r2SCAN meta-GGA run on V₃GaC₂ [P6₃/mmc], Neᵢ finished: binding energy of one added Ne atom = -5.83 eV, volume that one added Ne atom takes up = 15.2 Å³, change of the cell's net moment with one Ne atom added = 0.00 μB
r2SCAN meta-GGA run on IrPt2 [P-3m1], interstitial Ne (remark: with the framework broken) finished: binding energy of one added Ne atom = -7.81 eV
r2SCAN meta-GGA run on Nb₂Be₃Si [Fmmm], Neᵢ finished: binding energy of one added Ne atom = -6.54 eV, volume that one added Ne atom takes up = 14.9 Å³, change of the cell's net moment with one Ne atom added = 0.00 μB
r2SCAN meta-GGA run on ordered Hf₀.₂₅Ti₀.₇₅N [Pm3̄m], Neᵢ (remark: with the framework broken) finished: binding energy of one added Ne atom = -7.64 eV
r2SCAN meta-GGA run on MoNi₂Rh [Pmm2], Neᵢ finished: binding energy of one added Ne atom = -6.90 eV, volume that one added Ne atom takes up = 16.2 Å³, change of the cell's net moment with one Ne atom added = 0.00 μB
r2SCAN meta-GGA run on CaRu2B2 [I4/mmm], interstitial Ne finished: binding energy of one added Ne atom = -1.90 eV, volume that one added Ne atom takes up = 13.8 Å³, change of the cell's net moment with one Ne atom added = 0.00 μB
r2SCAN meta-GGA run on ordered Hf₂.₅Zr₀.₅C₂ [C2/m], Neᵢ finished: binding energy of one added Ne atom = -4.22 eV, volume that one added Ne atom takes up = 8.9 Å³, change of the cell's net moment with one Ne atom added = 0.00 μB
r2SCAN meta-GGA run on Hf₃Ge [P4₂/n], Neᵢ finished: binding energy of one added Ne atom = -4.03 eV, volume that one added Ne atom takes up = 14.2 Å³, change of the cell's net moment with one Ne atom added = 0.00 μB